When the (001) surface of monoclinic Ir4GeSb3 [P21/m] (slab: large) is calculated with RPBE, the DFT (RPBE) adsorption energy for H* is -0.40 eV, the DFT (RPBE) adsorption energy for S* is -0.30 eV and the DFT-RPBE ΔΔE_ads(H − S) is -0.10 eV.

We ran DFT (r2SCAN) on the (110) surface of orthorhombic Zr2Fe3Ni [Pmma] and found that its vacuum work function is 3.66 eV.

When trigonal PbAs2O6 [P-31m] is calculated with HSEsol, the cell volume per atom is 12.4 Å3/atom.

We ran r2SCAN+U+rVV10 on the (121) surface of orthorhombic CuReO4 [Cmcm] and found that its surface energy per unit area is 0.46 J/m2.

When the (100) surface of tetragonal LiMg4RhF12 [I41md] is calculated with DFT (r2SCAN), the ionization potential (IP) is 7.64 eV.

When monoclinic Y5Pd13 [Pm] is calculated with DFT (r2SCAN), the heat of formation is -0.81 eV atom⁻¹.

When the (221) surface of antiperovskite Ba3PbN is calculated with DFT (r2SCAN), the vacuum work function is 2.37 eV.

When monoclinic RbZnHTe [P21/m] is calculated with DFT (r2SCAN), the net magnetization is 0.00 μB/atom.

When galena (PbS) [Fm-3m] is calculated with rev-vdW-DF2, the equilibrium crystal shape (ECS) elongation is 1, the flatness of the Wulff construction is 1, the mean specific surface energy of the Wulff polyhedron is 0.41 J/m2, the formation energy at a particle size of 5 nm is -0.513 eV atom⁻¹ and the sphericity of the equilibrium crystal shape is 0.92.

When AgAlP2S6 [P-31c] is calculated with r2SCAN+rVV10, the energy barrier for interlayer sliding is 1.39 meV/Å^2.

We ran DFT (r2SCAN) on orthorhombic TiV2C2 [Fddd] and found that its elastic shear modulus is 109 GPa and its modulus of elasticity in tension is 278 GPa.

When tetragonal La2GeSb [P42/mmc] is calculated with r2SCAN+rVV10, the cell volume per atom is 32.5 Å3/atom.

We ran r2SCAN, quasi-harmonic to first order on HfTa2Co2CuInSn2 [P3m1] and found that its r2SCAN-calculated average linear thermal expansivity at T = 300 K is 7.5 ppm/K, its average linear thermal expansion coefficient from 300 to 1000 K calculated with r2SCAN is 7.8 ppm/K, its thermodynamic Gruneisen parameter γth at T = 300 K from the r2SCAN meta-GGA is 1.59 and its (∂P/∂T)_V at 300 K (r2SCAN) is 3.44 MPa/K.

We ran hybrid DFT (HSE06) on monoclinic Na4AgCl6 [Cc] and found that its calculated band gap is 1.53 eV.

When hexagonal CsWO3F [P-6] is calculated with DD-r2SCANH with spin-orbit coupling, the calculated band gap is 5.76 eV.

We ran DFT (r2SCAN) on the (310) surface of tetragonal MgZr4N5 [I4/m] and found that its surface energy per unit area is 1.55 J/m2.

When tetragonal Sc3CoGa2 [P4/mmm] is calculated with DFT (r2SCAN), the bulk modulus K is 90 GPa.

We ran DFT (r2SCAN) on NiFe4Te4 [Pmm2] and found that its density ρ is 6.73 g/cm³, its cohesive energy (E_coh) is 3.68 eV atom⁻¹ and its DOS(EF) is 0.327 per eV per atom.

When trigonal AuHf8C4SeBr7 [P3m1] is calculated with DFT-PBEsol, the heat of formation is -1.10 eV atom⁻¹.

We ran r2SCAN+rVV10 on the (0001) surface of hexagonal CsTi3GaSb4 [P6/mmm] and found that its vacuum work function is 2.59 eV.

We ran DFT (r2SCAN) on hexagonal MnAl2Si [P63/mmc] and found that its bulk modulus K is 132 GPa.

We ran DFT (r2SCAN) on AuScO2 [P63/mmc] and found that its density ρ is 8.24 g/cm³ and its cohesive energy (E_coh) is 5.71 eV atom⁻¹.

We ran DFT (r2SCAN) on monoclinic LiCu2Cd4Ga3Se10 [C2] and found that its net magnetization is 0.00 μB/atom.

When rhombohedral Mg4Zn4P12ON24 [R3m] is calculated with hybrid DFT (HSE06), the calculated smallest direct gap is 3.90 eV.